DFT results

HSE06 run on Cu₆I₅Br [Cm, monoclinic] finished: calculated least direct gap = 2.56 eV, calculated band gap with spin-orbit coupling = 2.36 eV